DFT results

compound & case & method & remark & ∂E^f/∂ε_biax, (001) plane, tensile ε > 0, q = +3, E_F = VBM [meV/%] & dE_f/dε (uniaxial stress ∥ [100], tensile ε > 0, q = +3, E_F = E_VBM) [meV/%] \\
\hline
monoclinic HfO2 & V_O-V_O complex, charge-state-specific ground-state geometry & HSE & the pair may not be bound; the supercell may bias an open shell's anisotropy; not checked against measurements & 69 & 91 \\